According to PBEsol, non-polar orthorhombic (Pbcn) HfO2 with C on 1.56% of the anion sites and compensating vacancies on 1.56% of the O sites (stress-free, Hf32CO62 cell) (remark: not checked against measurements) has a pseudocubic short-axis length of 4.965 Å, an intermediate pseudocubic lattice constant of 5.161 Å and a longest pseudocubic lattice constant of 5.621 Å.
According to r2SCAN, oxygen-deficient antipolar Pbca ZrO2 with cation fractions of 12.5% Y and 6.25% Ge compensated by vacancies at 3.12% of the oxygen positions (stress-free, one quasi-random Zr26Y4Ge2O62 cell) (remark: not checked against measurements) has a pseudocubic short-axis length of 5.101 Å, an intermediate pseudocubic lattice constant of 5.129 Å and a longest pseudocubic lattice constant of 5.260 Å.
At the LDA level, tetragonal (P42/nmc) ZrO2 co-doped with 6.25 at.% Sc and 3.12 at.% W (cation basis) (stress-free, one quasi-random Zr29Sc2WO64 cell) (remark: not checked against measurements) shows a pseudocubic short-axis length of 5.029 Å, an intermediate pseudocubic lattice constant of 5.029 Å and a longest pseudocubic lattice constant of 5.099 Å.
At the LDA level, antipolar o-HfO2 (Pbca) with 3.12% of cation sites occupied by Ca and 3.12% by W (stress-free, one quasi-random Hf30CaWO64 cell) (remark: not checked against measurements) shows a pseudocubic short-axis length of 4.952 Å, an intermediate pseudocubic lattice constant of 5.006 Å and a longest pseudocubic lattice constant of 5.177 Å.
According to PBEsol, tetragonal (P42/nmc) HfO2 co-doped with 6.25 at.% Sc and 6.25 at.% V (cation basis) (stress-free, one quasi-random Hf28Sc2V2O64 cell) (remark: not checked against measurements; the tetragonal cell is distorted, and is tetragonal only on average) has a pseudocubic short-axis length of 5.041 Å, an intermediate pseudocubic lattice constant of 5.055 Å and a longest pseudocubic lattice constant of 5.171 Å.